Simulation summary

| crystal | space group | method | result |
|---|---|---|---|
| NbMnFeSn | F-43m | r2SCAN meta-GGA | states at Fermi level with spin-orbit coupling 0.38 per eV per atom |
| BiTl3Cs2 | C2/c | r2SCAN meta-GGA | states at Fermi level with spin-orbit coupling 0.38 per eV per atom |
| Sn2ZnCuAs4 | I-4 | r²SCAN+rVV10 | states at Fermi level with spin-orbit coupling 0.33 per eV per atom |
| AlHf4Si4 | C2/m | r2SCAN meta-GGA | states at Fermi level with spin-orbit coupling 0.41 per eV per atom; cohesive energy with spin-orbit coupling 5.90 eV/atom |
| Au6Pd5Fe | Immm | r2SCAN meta-GGA | states at Fermi level with spin-orbit coupling 0.51 per eV per atom |
| Mo8WNb2 | C2/m | r2SCAN meta-GGA | states at Fermi level with spin-orbit coupling 0.48 per eV per atom |
| Ir4Mn | I4/m | r2SCAN meta-GGA | states at Fermi level with spin-orbit coupling 0.78 per eV per atom; cohesive energy with spin-orbit coupling 5.95 eV/atom |
| GaIrLa | Pnma | r2SCAN meta-GGA | states at Fermi level with spin-orbit coupling 0.61 per eV per atom |
| La2YPt9 | R-3m | r2SCAN meta-GGA | states at Fermi level with spin-orbit coupling 0.83 per eV per atom; cohesive energy with spin-orbit coupling 5.79 eV/atom |
| In4AuIr2 | R-3m | r2SCAN meta-GGA | states at Fermi level with spin-orbit coupling 0.45 per eV per atom |
| Zn5Au3 | Cmmm | r2SCAN meta-GGA | states at Fermi level with spin-orbit coupling 0.24 per eV per atom |
| SnAuNi | Pnma | r2SCAN meta-GGA | states at Fermi level with spin-orbit coupling 0.43 per eV per atom |
| TaFe4Rh | F-43m | r2SCAN meta-GGA | states at Fermi level with spin-orbit coupling 1.07 per eV per atom; cohesive energy with spin-orbit coupling 5.31 eV/atom |
| Ta2Nb2C3 | C2/m | r2SCAN meta-GGA | states at Fermi level with spin-orbit coupling 0.39 per eV per atom; cohesive energy with spin-orbit coupling 7.90 eV/atom |
| Bi2Sc2Ca2P | I4/mmm | r²SCAN+rVV10 | states at Fermi level with spin-orbit coupling 0.61 per eV per atom |
| GaAuMg2 | P4/mmm | r2SCAN meta-GGA | states at Fermi level with spin-orbit coupling 0.29 per eV per atom |